compound, space group, system, theory, result
Zn3Rb2S4, #72, phosphorus substituting for sulfur, "r²SCAN, against HSE06's band edges", donor ionization energy ΔE_D from the conduction band edge 2.64 eV
CdTlNaF6, #44, -, HSE06, computed smallest direct gap 4.34 eV